Calculated properties

Formula & Space group & Case & Functional & Remark & Calculated band gap [eV] & experimental value \\
\hline
zinc silicon arsenide (ZnSiAs2) & I-42d & lattice parameters set to CdSiAs2 values & DFT-PBE & doubtful: the gap is so narrow that the bands may be crossed or inverted & 0.07 & unstrained ZnSiAs2 (chalcopyrite, I-42d): band gap 1.7 eV (300 K, direct) \\
TiZrSr2O6 & P4/mmm & - & DFT-r2SCAN & - & 2.23 & - \\
Cr2LaKO6 & P4/mmm & pressurized to 4 GPa & DFT-PBEsol & - & 0.00 & - \\
ZnCd5S5Se & P2 & uniaxially strained by +1.5% along [001] & DFT-PBEsol & - & 0.97 & - \\